Al$_2$Co$_3$V (No. 123) (+2.4% uniaxial strain parallel to [001]) was studied in DFT-PBEsol, where its magnetic moment equals 0.3 μB/atom.
Within DFT-PBEsol, Ga$_2$CdZr (No. 123) (P = 1.5 GPa) is found to have a computed electronic band gap of 0.0 eV.
Within DFT-PBEsol, NaAlSe2S (Cm) (remark: doubtful: it relaxed to a cell whose proportions differ from the given one's by over 8%; without LO-TO splitting) is found to have an ω$_{max}$(Γ) of 428 cm^-1.
VLiO$_2$ (No. 194) (fixed LiNbO$_2$ cell) was studied in TASK, where its computed direct gap E$_g$,dir equals 1.130 eV.
cubic CdS (No. 216) (under +1.5% shear between [110] and [001]) was studied in WC, where its computed direct gap E$_g$,dir equals 0.894 eV. In the lab, unstrained CdS (sphalerite, F-43m) shows a band gap of 2.42 eV (298 K).
Within N12, RhSr$_2$ (No. 225) is found to have an average volume per atom of 32 A^3/atom.
Within r2SCAN+rVV10, InPt$_2$Ba (No. 166) is found to have a computed electronic band gap of 0.0 eV.
Li2HgSiS2Se2 (C2) was studied in PET-OMAD-S+D3(BJ) (machine-learned potential), where its ΔH$_f$ equals -0.8 eV per atom.
Li$_2$NaN$_9$ (No. 12) was studied in PET-OMAD-S (machine-learned potential), where its shear modulus (VRH average) equals 12.83 GPa, its aggregate Young's modulus Y (VRH) equals 34.30 GPa, its highest zone-center phonon frequency of the computed cell equals 2222 cm^-1, its energy of mixing ΔE$_{mix}$ (reference states: LiN$_3$ and NaN$_3$, both in space group C2/m) equals 7.143 meV/atom, its Hill-averaged Poisson ratio equals 0.337 and its polycrystalline longitudinal sound velocity equals 5.266 km s⁻¹.
Within MACE-MPA-0 (machine-learned potential), GaPdYLa (No. 38) (remark: doubtful: it relaxed to a cell whose proportions differ from the given one's by over 8%) is found to have a ΔH$_f$ of -0.7 eV per atom.
Within hybrid DFT (HSE06), SrLu2S2H4 (I4/mmm) is found to have an average volume per atom of 15 A^3/atom.
Tb$_2$B (No. 166) was studied in SevenNet-l3i5 (machine-learned potential) (remark: doubtful: it relaxed to a cell whose proportions differ from the given one's by over 8%), where its average volume per atom equals 25 A^3/atom.
AlV$_2$C MAX phase (-3% axial strain along [11-20] at fixed cross-section) was studied in hybrid DFT (HSE06), where its computed electronic band gap equals 0.0 eV. When unstrained AlV2C (MAX phase, P63/mmc) is measured, the band gap is 0 eV (a metal, no gap).
ordered HgSn$_{0.5}$Ge$_{0.5}$As$_2$ (No. 121) was studied in HSE12s, where its D(E) averaged from about 0.2 eV below to about 0.2 eV above E$_F$ equals 0.035 states/eV per atom.
BiInScO$_2$ (No. 107) (-1.2% equibiaxial strain in (001)) was studied in DFT (r2SCAN), where its lattice parameter a equals 3.687 Å, its c equals 13.22 Å, its theoretical density equals 7.405 g/cm^3, its avg. NN distance r$_{NN}$ equals 2.335 Å, its shortest bond length from Bi to its first coordination sphere equals 3.333 Å and its longest center-to-vertex distance in the Bi coordination polyhedron equals 3.798 Å.
AuSnSb (Pmn21) was studied in DFT (r2SCAN), where its theoretical density equals 9.379 g/cm^3, its avg. NN distance r$_{NN}$ equals 2.737 Å, its lattice parameter a equals 4.255 Å, its unit cell dimension b equals 5.380 Å, its c equals 6.766 Å and its mean bond length between the Au site and its 6 nearest neighbours equals 2.766 Å.